crystal, symmetry, system, functional, remark, result
Sc2Rh5B2Si, P4/mbm, "Sb substituting for Si, 1 in 4", HISS, -, density of states within about 0.4 eV of the Fermi level 0.162 states/eV per atom
tetragonal SrScPt2Zn, "I-4m2, no. 119", -, r2SCAN-L, -, density of states within about 0.4 eV of the Fermi level 0.546 states/eV per atom
tetragonal Ba10Bi4O3, "I4/mmm, no. 139", -, r2SCAN+SOC, -, density of states within about 0.4 eV of the Fermi level 0.482 states/eV per atom
orthorhombic TiMoSiGe, "Pmm2, no. 25", -, r2SCAN+SOC, -, density of states within about 0.4 eV of the Fermi level 0.568 states/eV per atom
tetragonal TiW4Si10, "I4/mmm, no. 139", "W-site Cr (site 1 of 2), 12.5% Cr-doped", HSE06, -, density of states within about 0.4 eV of the Fermi level 0.150 states/eV per atom
FeSn2, I4/mcm, "Ir substituting for Fe, 1 in 8", PBEsol, not the ground state, density of states within about 0.4 eV of the Fermi level 0.629 states/eV per atom; spin polarisation near the Fermi level -32.60 %; net spin moment of the cell 9.594 μB; largest spin moment on one atom 1.724 μB
RhZnSb, F-43m, "neutral Sb vacancy, 24-atom cell", rMS-RPBEl, -, density of states within about 0.4 eV of the Fermi level 0.520 states/eV per atom
tetragonal Ta3S2, "I4/mmm, no. 139", -, HSE12s, -, density of states within about 0.4 eV of the Fermi level 0.399 states/eV per atom